{"compound": "trigonal ordered Cd0.5Zn0.5Te", "space_group": "#156", "system": "uniaxially strained by -1.5% along [11-20]", "method": "PET-MAD-S 1.6 (machine-learned potential)", "strain energy [meV/atom]": 1.046, "uniaxial stress (tension positive) [GPa]": -0.709}
{"compound": "Na3PaF8", "space_group": "I4/mmm", "system": "-1.2% uniaxial strain along [001]", "method": "r²SCAN", "remark": "doubtful: two programs disagree under PBEsol", "reciprocal of the direction-averaged inverse hole effective mass [m0]": 3.010}
{"compound": "AuCuCd2Si2", "space_group": "F222", "method": "vdW-DF", "volume [Å^3/atom]": 19}
{"compound": "altaite (lead telluride)", "method": "HSE03", "calculated smallest valence-to-conduction band gap at the same k-point [eV]": 0.950, "experiment": "smallest direct gap = 0.32 eV (rocksalt, 300 K)"}
{"compound": "tetragonal ordered Ge2.5Si0.5N4", "space_group": "#82", "system": "+2% biaxial strain in (001), no Poisson relaxation", "method": "HSE06@PBE", "calculated electronic band gap [eV]": 3.2}
{"compound": "tetragonal Hf2CN", "space_group": "#123", "system": "+1% biaxial strain parallel to (100)", "method": "r²SCAN", "calculated electronic band gap [eV]": 0.0}
{"compound": "gallium arsenide (GaAs)", "method": "HSE06", "calculated electronic band gap [eV]": 1.0, "experiment": "band gap = 1.43 eV (bulk)"}
{"compound": "hexagonal V2Sr3BaO9", "space_group": "#194", "method": "r²SCAN", "total magnetic moment per atom [μB per atom]": 0.0}
{"compound": "monoclinic ordered Ge0.1875Si0.8125", "space_group": "#8", "system": "-1.6% biaxial strain parallel to (001)", "method": "PET-OMAD-S (machine-learned potential)", "volume [Å^3/atom]": 20}
{"compound": "rhombohedral Hf2Ti2ZrN5", "space_group": "#160", "method": "PET-MAD-S 1.6 (machine-learned potential)", "G_VRH [GPa]": 139.5, "Young's modulus (Voigt–Reuss–Hill average) [GPa]": 348.8, "elastic constant C11 [GPa]": 401.2, "elastic constant C12 [GPa]": 124.6, "elastic constant C13 [GPa]": 166.5, "elastic constant C33 [GPa]": 378.4}
{"compound": "cubic copper(II) selenide (CuSe)", "space_group": "#216", "method": "SCAN", "electronic density of states near the Fermi level (within about 0.2 eV) [states/eV per atom]": 0.792, "Fermi-surface average of v_F [10⁵ m/s]": 5.373}
{"compound": "orthorhombic titanium orthosilicate (TiSiO4)", "space_group": "#65", "system": "-1.6% biaxial strain parallel to (010)", "method": "HSE06", "calculated smallest valence-to-conduction band gap at the same k-point [eV]": 2.591}
{"compound": "trigonal ordered Mg0.5Zn0.5O", "space_group": "#156", "system": "pressurized to 3 GPa", "method": "PBEsol", "static ε_r": 7}
{"compound": "ZrTa2C3", "space_group": "P21/m", "system": "+1% uniaxial strain along [001]", "method": "SevenNet-0 (machine-learned potential)", "volume [Å^3/atom]": 12}
{"compound": "Pb2CuTeO6", "space_group": "I4/m", "method": "r2SCAN+rVV10", "calculated electronic band gap [eV]": 1.0}
{"compound": "orthorhombic Sn5CdO6", "space_group": "#25", "system": "-1.5% biaxial strain parallel to (001)", "method": "PBE+D3(BJ)", "volume [Å^3/atom]": 17}